First-principles data

compound	space group	system	theory	remark	result
cubic cobalt disilicide (CoSi₂)	Fm-3m	Coᵢ defect	r²SCAN	not checked against measurements; the vibrations may not be converged with the k-points	Vineyard prefactor 0.87 THz
adatom of scandium on the L12 Al₃Sc(211) surface terminated by both aluminum and scandium	-	non-reconstructed surface, lowest-γ termination	r²SCAN	not checked against measurements; uses lower magnetic states in which it wasn't relaxed	Vineyard hopping prefactor ν, [01-1] direction 6.9 THz; imaginary frequency at the top of the migration barrier along [01-1], given as a positive number 0.8 THz
the Os vacancy on Os/Si-terminated CsCl-type OsSi(110)	-	ideal cut	r²SCAN	not checked against measurements; uses lower magnetic states in which it wasn't relaxed; this ideal face wouldn't be stable in equilibrium	Vineyard hopping prefactor ν, [001] direction 1.1 THz; imaginary frequency at the top of the migration barrier along [001], given as a positive number 1.6 THz
isolated Al adatom on cubic L1_2 Al₃Li(110) with mixed Al/Li termination	-	most stable rearrangement of the surface atoms found with 1×1 periodicity	r²SCAN	not checked against measurements; its lowest form is Al on Li's site plus Li adatom; this form of the face wouldn't be stable in equilibrium	hop-rate prefactor across [001] (Vineyard, harmonic approximation) 7.8 THz; abs(ν‡), imaginary mode at the transition state, across [001] 2.2 THz